Simulation summary

rutile SnO2 (P42/mnm), N on O's site next to N on O's site, charge +1, spin 1/2, about C1 symmetry, nucleus: Sn with 5 O at 2.05 to 2.07 Å and 1 N at 2.23 Å, 3.24 Å from the atom with the most spin / hybrid DFT (HSE06) (remark: this charge is never the stable one; the isotropic part lacks core polarization) / isotropic ¹¹⁹Sn hyperfine coupling a -676 MHz / axial ¹¹⁹Sn hyperfine coupling b (A∥ = a + 2b) -38.7 MHz
α-quartz SiO2 (P3221, No. 154), Sn_Si–Sn_Si, charge -1, spin 1/2, about C1 symmetry, nucleus: Sn with 4 O at 1.93 to 1.97 Å, part of the defect, 1.97 Å from the atom with the most spin / r²SCAN on HSE06 geometries (remark: a lower, rearranged state exists; the isotropic part lacks core polarization) / isotropic ¹¹⁹Sn hyperfine coupling a -2401 MHz / axial ¹¹⁹Sn hyperfine coupling b (A∥ = a + 2b) -61.3 MHz